{"formula": "[Hf(C6H5O7)(OH)2(H2O)2]− in water", "case": "capped octahedral, singlet, ligand bound by 1 alcohol O and 2 carboxyl O, protonated at carboxyl O; ligand, in any protonation state: citrate", "xc": "B3LYP-D4/C-PCM with no outer waters", "bond length from Hf to the ligand's alcohol O [Å]": 2.118, "minimum Hf–O_carboxyl bond distance [Å]": 2.155, "maximum Hf–O(carboxyl) bond distance [Å]": 2.237, "Hf–OH distance [Å]": 2.042, "distance between hafnium and the coordinated water oxygen [Å]": 2.348}